Si(111), with one H on each top Si atom, surface Si atom (bonded to 3 Si, and to S of the adsorbate; 0.6 Å below the adsorbate-free surface's top heavy atom) beside adsorbed atomic S, coverage 0.87 per nm² by PBEsol ΔSCF on r2SCAN+rVV10 geometries (remark: its lab check passed, but had no case like this; at best metastable, as a reacted form is lower; a bond of the surface opens) → BE(Si 2p3/2) relative to E_vac of the surface prior to adsorption (single-line experimental calibration) 104.56 eV, silicon 2p3/2 core-electron binding energy shift (ΔCEBE) from the same level in the substrate 0.43 eV